First-principles data

Q: What does SevenNet-0 (machine-learned potential) give for Hf2TiCN2 (Imm2) (biaxial ε_∥ = +1.5%, (001) plane)?
A: The volume is 12 Å³ per atom.

Q: What does r²SCAN give for TiGe (F-43m)?
A: The volume is 25 Å³ per atom.

Q: What does GGA-PBEsol give for ordered In1.5Ga0.5O3 (R3) ((10-10) in-plane biaxial strain of +1.6%, no out-of-plane cell relaxation)?
A: The electron effective mass is 0.15 electron masses.

Q: What does GGA-PBE give for hexagonal HfB2?
A: The density of states within about 0.2 eV of the Fermi level is 0.099 states/eV per atom, the shear modulus (Hill average) is 247.4 GPa, the Young's modulus (Hill average) is 558.4 GPa, the elastic constant C11 is 602.9 GPa, the elastic constant C12 is 60.24 GPa and the elastic constant C13 is 120.2 GPa.
In experiments on it, the shear modulus is 223 GPa (ceramic) and the Young's modulus is 500 GPa (AlB2 type).

Q: What does Tersoff (force field) give for GeSi2 (P-3m1) (uniaxial [1-100] strain of -1.2%)?
A: The energy relative to the unstrained cell is 1.348 meV/atom and the uniaxial stress, positive in tension is -1.724 GPa.

Task: estimate the PET-MAD-S 1.6 (machine-learned potential) result for C54 TiSi2 (Fddd) (-1.6% biaxial strain in the (010) plane).
Answer: energy relative to the unstrained cell 9.462 meV/atom and mean in-plane stress, positive in tension -7.191 GPa

Q: What does GGA-PBEsol give for a 2D sheet of AlGa5Se6 (-1.5% in-plane biaxial strain) (remark: doubtful)?
A: The ionization energy is 5.9 eV.

Task: estimate the GGA-PBE result for CdPb3TeSe3 (Cm) (in the Pb3GeTeSe3 lattice).
Answer: theoretical band gap 0.0 eV

Q: What does r²SCAN give for ordered Si0.5Sn0.5 (P6_3mc) (remark: doubtful: it includes the strain energy of another functional's geometry)?
A: The energy relative to the Pm structure is -10.26 meV/atom.

Task: estimate the GGA-PBEsol result for Ga3As2Sb (Imm2) (biaxial ε_∥ = -2%, (100) plane).
Answer: energy relative to the unstrained cell 8.717 meV/atom and mean in-plane stress, positive in tension -2.811 GPa

Q: What does PET-MAD-S 1.6 (machine-learned potential) give for Cs2Pb2Cl3IBr2 (Pmm2) (-1% biaxial strain in the (001) plane)?
A: The energy relative to the unstrained cell is 1.187 meV/atom and the mean in-plane stress, positive in tension is -0.467 GPa.

Q: What does r²SCAN give for ordered W0.5Mo0.5N (Pmm2) ((010) in-plane biaxial strain of +4.5%, no out-of-plane cell relaxation) (remark: doubtful: it includes the strain energy of another functional's geometry)?
A: The energy relative to the unstrained cell is 123.8 meV/atom.